Calculations on InSbO4 [#14] with r²SCAN yield a 5p orbital population per Sb atom (occupied states) of 1.1, a barycentre of the filled part of the Sb 5p band referenced to the valence band edge E_v of -4.66 eV, a 2p orbital population per O atom (occupied states) of 5.0 and a barycentre of the filled part of the O 2p band referenced to the valence band edge E_v of -2.40 eV. With r²SCAN+U shifted to the HSE06 gap, we obtain for CoGaAlO4 [P41] a direct absorption edge (α = 1 μm⁻¹) of 3.96 eV, a calculated absorption edge offset above E_g of 0.33 eV, a direct absorption edge (α = 10 μm⁻¹) of 5.31 eV, a direct optical absorption coefficient α at λ = 589 nm of 0.00 per μm and an ideal solar cell efficiency for a 0.5 μm thick absorber with direct absorption only of 0.1 %. With r²SCAN+U, we obtain for MgCrF4 (magnesium chromium fluoride) [#15] a V/N of 12 Å³/atom. With r²SCAN, we obtain for intermetallic La2Rh2Sn [#127] a La 5d projected DOS at the Fermi level (states/eV per La atom) of 0.44, a La 4f projected DOS at the Fermi level (states/eV per La atom) of 0.073, a Rh 4d projected DOS at the Fermi level (states/eV per Rh atom) of 0.39, a Sn 5s projected DOS at the Fermi level (states/eV per Sn atom) of 0.032 and a Sn 5p projected DOS at the Fermi level (states/eV per Sn atom) of 0.56. With r²SCAN+rVV10, we obtain for IBrCl [P1] a hole effective mass along a direction 6° from [01−1] of 0.31 m₀, a hole effective mass along a direction 6° from [111] of 2.7 m₀ and a hole effective mass at 16° from the a* axis of 18 m₀. Calculations on Fe6GaSi (iron gallium silicide) [#123] with r²SCAN (remark: metallic, and in good metals electrons carry most of the heat) yield a bulk-to-shear modulus ratio of 2.37, a speed of sound (longitudinal) of 5.95 km s⁻¹, a transverse speed of sound of 3.09 km s⁻¹, a Debye-averaged speed of sound of 3.46 km s⁻¹, a Debye temperature of 452 K and a minimum lattice contribution to the thermal conductivity of 1.3 W/(m K). With r²SCAN, we obtain for Sc3Ge7 [Cmmm] an unscreened intraband plasma energy of 4.62 eV, a minimum unscreened ħω_p over polarizations of 3.18 eV, a lowest plasmon frequency of 17.23 eV, a plasmonic quality factor −ε_1/ε_2 at 633 nm of 0.33, an α_s (opaque sample) of 32 % and a visible light transmittance of a 10 nm film of 15 %. Calculations on intermetallic NbZnAl2 [#119] with r²SCAN yield a V/N of 16 Å³/atom.